CsLiPbSe2 (C2/m, no. 12) was studied in PET-OMAD-S+D3(BJ) (machine-learned potential), where its enthalpy of formation equals -0.92 eV atom⁻¹.
Within DFT (PBEsol), sillimanite (Al2SiO5) is found to have an enthalpy of formation of -2.99 eV atom⁻¹. In experiments on it, the formation enthalpy is -2587.8 kJ/mol (sillimanite, 298 K, adjusted within uncertainties for consistency among polymorphs, calorimetry and phase equilibria).
Within r2SCAN meta-GGA, Ag10Zn2AsP (I4/mmm) is found to have an enthalpy of formation of 0.09 eV atom⁻¹.
Within MACE-MPA-0 (machine-learned potential), Hf10Ga6N (P-31m) is found to have an enthalpy of formation of -0.66 eV atom⁻¹.
Within r2SCAN meta-GGA, In3PSb2 (Cm, no. 8) is found to have an enthalpy of formation of -0.25 eV atom⁻¹.
Within N12, CsPdBr3 (C2/c, no. 15) (remark: doubtful: it includes the strain energy of another functional's geometry) is found to have an enthalpy of formation of -0.90 eV atom⁻¹.
ZrGe2N4 (I-42d, no. 122) was studied in PET-MAD-S 1.6 (machine-learned potential), where its enthalpy of formation equals -0.62 eV atom⁻¹.
Within HSE06 hybrid DFT, LaCN2F (Cmcm, no. 63) is found to have an enthalpy of formation of -1.78 eV atom⁻¹.
An ultrathin sheet of W3Mo2S10 (Cm, no. 8) (thickness 1 layer) was studied in rVV10, where its enthalpy of formation equals -0.84 eV atom⁻¹.
Pd2ZnIn2 (P4/mbm, no. 127) was studied in PET-OMAD-S (machine-learned potential) (remark: doubtful: it relaxed to a cell whose proportions differ from the given one's by over 8%), where its enthalpy of formation equals -0.42 eV atom⁻¹.
Within r2SCAN meta-GGA, MgBeZn2O4 (I-42m, no. 121) is found to have an enthalpy of formation of -2.27 eV atom⁻¹.
Within r2SCAN+D3(BJ), KAlSeTe (I212121, no. 24) (remark: doubtful: it includes the strain energy of another functional's geometry) is found to have an enthalpy of formation of -1.09 eV atom⁻¹.
Within DFT-LDA, ZnCd3Hg2S6 (P1, no. 1) (remark: doubtful: it includes the strain energy of another functional's geometry) is found to have an enthalpy of formation of -0.56 eV atom⁻¹.
ZrZn2Sb (I-4m2, no. 119) was studied in r2SCAN meta-GGA, where its enthalpy of formation equals -0.35 eV atom⁻¹.
V3Rh5 (Amm2) was studied in r2SCAN meta-GGA, where its enthalpy of formation equals -0.40 eV atom⁻¹.
Mg2Ga (P-62m, no. 189) was studied in PET-OMAD-S (machine-learned potential), where its enthalpy of formation equals -0.15 eV atom⁻¹. In the lab, Mg2Ga (P-62c) shows a formation enthalpy of -35.1 kJ/mol (referred to solid Mg and solid Ga).